Calculated properties

AgCeCuIn (space group F4̄3m), neutral vacant Cu site, Cu-rich | r2SCAN meta-GGA | formation energy E_f: 0.23 eV
Ba3SiS5 (space group Pnma), neutral S vacancy, S-rich | r2SCAN meta-GGA | formation energy E_f: 3.01 eV
Au₃Ba₃Ca₂ (space group Cmcm), neutral vacant Au site, Au-rich | r2SCAN meta-GGA | formation energy E_f: 1.87 eV
matsubaraite (O₂₂Si₄Sr₄Ti₅) (space group C2/m), neutral vacant O site, O-rich | r2SCAN+U | formation energy E_f: 5.03 eV
forsterite (magnesium orthosilicate), neutral vacant O site, O-rich | r2SCAN meta-GGA | formation energy E_f: 6.42 eV
F₆Mn₄O (space group P4₂/nmc), neutral vacant Mn site, Mn-rich | r2SCAN+U | formation energy E_f: 4.54 eV
fcc rhodium, neutral monovacancy, Rh-rich | r2SCAN meta-GGA | formation energy E_f: 1.78 eV [experiment: Rh (Fm-3m): vacancy formation energy = 1.71 eV]
N₅Sc₄Zr (space group I4/m), neutral vacant N site, N-rich | r2SCAN meta-GGA | formation energy E_f: 4.37 eV